r2SCAN predicts that Zr2NbC [C2/m] has a crystal density of 6.86 g/cm^3, a decomposition energy (negative if stable) of 199 meV atom⁻¹, an E_coh of 6.71 eV atom⁻¹ and a DOS at the Fermi level of 0.69 per eV per atom.
Experiment gives La5B4N9 (orthorhombic) a density of 6 g/cm³ (single crystal, X-ray density). r2SCAN gives La₅B₄N₉ [Pbcm] a crystal density of 6.01 g/cm^3, a decomposition energy (negative if stable) of 3 meV atom⁻¹ and an E_coh of 6.43 eV atom⁻¹.
r2SCAN predicts that CaAs₂O₆ [P3̄1m] has a crystal density of 4.59 g/cm^3, a decomposition energy (negative if stable) of -73 meV atom⁻¹ and an E_coh of 4.70 eV atom⁻¹.
r2SCAN+U gives AlCrO3 [C2/c] a crystal density of 3.89 g/cm^3 and a decomposition energy (negative if stable) of 95 meV atom⁻¹.
r2SCAN predicts that Zr3Ni3Sb4 [I-43d] has a crystal density of 8.27 g/cm^3, a decomposition energy (negative if stable) of 17 meV atom⁻¹ and an E_coh of 4.82 eV atom⁻¹.
r2SCAN gives Sc₃SiTe₂ [P3̄m1] a crystal density of 4.82 g/cm^3, a decomposition energy (negative if stable) of 42 meV atom⁻¹, an E_coh of 4.71 eV atom⁻¹ and a DOS at the Fermi level of 0.40 per eV per atom.
r2SCAN+rVV10 predicts that TlSrCl₃ [Pnma] has a crystal density of 4.24 g/cm^3, a decomposition energy (negative if stable) of 50 meV atom⁻¹ and an E_coh of 3.83 eV atom⁻¹.
r2SCAN gives Sc3GaO6 [Cmc21] a crystal density of 4.52 g/cm^3, a decomposition energy (negative if stable) of 61 meV atom⁻¹ and an E_coh of 6.55 eV atom⁻¹.
r2SCAN+rVV10 predicts that In₂TeS₂ [I4₁md] has a crystal density of 4.52 g/cm^3, a decomposition energy (negative if stable) of 35 meV atom⁻¹ and an E_coh of 3.41 eV atom⁻¹.
Experimentally, HfP (hexagonal, P63/mmc) has a density of 9.78 g/cm³ (theoretical (X-ray) density). r2SCAN gives HfP [Fm-3m] a crystal density of 9.76 g/cm^3, a decomposition energy (negative if stable) of 76 meV atom⁻¹, an E_coh of 6.23 eV atom⁻¹ and a DOS at the Fermi level of 0.40 per eV per atom.
r2SCAN predicts that double perovskite Bi₂NiMnO₆ [P2₁/c] has a crystal density of 9.06 g/cm^3 and an E_coh of 4.44 eV atom⁻¹.
r2SCAN predicts that DyCo₁₂B₆ [R3̄m] has a crystal density of 8.39 g/cm^3, a decomposition energy (negative if stable) of 23 meV atom⁻¹ and a DOS at the Fermi level of 0.58 per eV per atom.
r2SCAN predicts that Sr₂Ta₂O₇ [Cmcm] has a crystal density of 6.99 g/cm^3, a decomposition energy (negative if stable) of -11 meV atom⁻¹ and an E_coh of 6.91 eV atom⁻¹.
r2SCAN gives CaMgF4 [C2/c] a crystal density of 3.18 g/cm^3, a decomposition energy (negative if stable) of 36 meV atom⁻¹ and an E_coh of 5.22 eV atom⁻¹.
r2SCAN+U predicts that In₂V₂O₇ [Fd3̄m] has a crystal density of 6.18 g/cm^3 and a decomposition energy (negative if stable) of 69 meV atom⁻¹.
In experiments on MgFe2O4 (Fd-3m), the density is 4.51 g/cm³ (spinel). r2SCAN+U predicts that spinel MgFe₂O₄ has a crystal density of 4.38 g/cm^3 and a decomposition energy (negative if stable) of 44 meV atom⁻¹.
r2SCAN predicts that ScMgGa2 [P4/mmm] has a crystal density of 4.71 g/cm^3, a decomposition energy (negative if stable) of 109 meV atom⁻¹, an E_coh of 3.24 eV atom⁻¹ and a DOS at the Fermi level of 0.37 per eV per atom.
r2SCAN gives CaLa₃Ir₈ [R3m] a crystal density of 14.71 g/cm^3, a decomposition energy (negative if stable) of 5 meV atom⁻¹, an E_coh of 6.61 eV atom⁻¹ and a DOS at the Fermi level of 0.82 per eV per atom.
r2SCAN predicts that Ti₃Ni₂Zn₃ [P6̄2m] has a crystal density of 6.65 g/cm^3, a decomposition energy (negative if stable) of 48 meV atom⁻¹, an E_coh of 3.78 eV atom⁻¹ and a DOS at the Fermi level of 0.72 per eV per atom.
r2SCAN+rVV10 predicts that Zr₂Te₃S₃ [Pm] has a crystal density of 5.26 g/cm^3, a decomposition energy (negative if stable) of 177 meV atom⁻¹, an E_coh of 4.64 eV atom⁻¹ and a DOS at the Fermi level of 0.19 per eV per atom.
In the lab, CaGe4O9 (hexagonal) shows a density of 4.61 g/cm³. r2SCAN gives CaGe₄O₉ [C2] a crystal density of 4.63 g/cm^3, a decomposition energy (negative if stable) of 35 meV atom⁻¹ and an E_coh of 5.10 eV atom⁻¹.
r2SCAN gives NaAu₃O₄ [P2₁/c] a crystal density of 9.83 g/cm^3, a decomposition energy (negative if stable) of 16 meV atom⁻¹ and an E_coh of 3.34 eV atom⁻¹.
r2SCAN predicts that Y₂RhSi [Amm2] has a crystal density of 5.84 g/cm^3, a decomposition energy (negative if stable) of 31 meV atom⁻¹, an E_coh of 5.48 eV atom⁻¹ and a DOS at the Fermi level of 0.59 per eV per atom.
r2SCAN+rVV10 predicts that Zr₂ZnAl₃ [P6₃/mmc] has a crystal density of 5.29 g/cm^3, a decomposition energy (negative if stable) of 17 meV atom⁻¹, an E_coh of 4.71 eV atom⁻¹ and a DOS at the Fermi level of 0.50 per eV per atom.
r2SCAN predicts that ZnSnSbAs [Cc] has a crystal density of 5.59 g/cm^3, a decomposition energy (negative if stable) of 13 meV atom⁻¹ and an E_coh of 2.71 eV atom⁻¹.
As measured, GaN (F-43m) has a density of 6.095 g/cm³ (zincblende). As measured, GaN (P63mc) has a cohesive energy of 206 kcal/mol, or 4.47 eV per atom (four-coordinate structure). r2SCAN+rVV10 gives zinc-blende GaN [F-43m] a crystal density of 6.15 g/cm^3, a decomposition energy (negative if stable) of 7 meV atom⁻¹ and an E_coh of 4.62 eV atom⁻¹.
r2SCAN predicts that Sc2Nb3Si3 [Amm2] has a crystal density of 5.43 g/cm^3, a decomposition energy (negative if stable) of 25 meV atom⁻¹, an E_coh of 5.91 eV atom⁻¹ and a DOS at the Fermi level of 0.39 per eV per atom.
r2SCAN gives YRhSn [P-62m] a crystal density of 8.20 g/cm^3, a decomposition energy (negative if stable) of -52 meV atom⁻¹, an E_coh of 5.21 eV atom⁻¹ and a DOS at the Fermi level of 0.55 per eV per atom.
r2SCAN+rVV10 gives Sr₂CaMoO₆ [I4/m] a crystal density of 4.97 g/cm^3, a decomposition energy (negative if stable) of 16 meV atom⁻¹ and an E_coh of 5.89 eV atom⁻¹.
r2SCAN+rVV10 predicts that SrPt₂As₂ [P2₁/c] has a crystal density of 10.56 g/cm^3, a decomposition energy (negative if stable) of 55 meV atom⁻¹, an E_coh of 4.91 eV atom⁻¹ and a DOS at the Fermi level of 0.56 per eV per atom.
r2SCAN+rVV10 predicts that Zr₇N₈ [C2/m] has a crystal density of 6.61 g/cm^3, a decomposition energy (negative if stable) of 1 meV atom⁻¹, an E_coh of 7.31 eV atom⁻¹ and a DOS at the Fermi level of 0.20 per eV per atom.
When SnS2 (P-3m1) is measured, the cohesive energy is 3.49 eV per atom (heats of formation). When SnS2 (α) is measured, the density is 4.5 g/cm³. r2SCAN predicts that SnS2 [I-42d] has a crystal density of 3.49 g/cm^3, a decomposition energy (negative if stable) of 82 meV atom⁻¹ and an E_coh of 3.47 eV atom⁻¹.